Calculated properties

| Crystal | Space group | Theory | Formation energy per atom [eV/atom] |
|---|---|---|---|
| NaTbO<sub>2</sub> | I4<sub>1</sub>/amd | r²SCAN | -3.06 |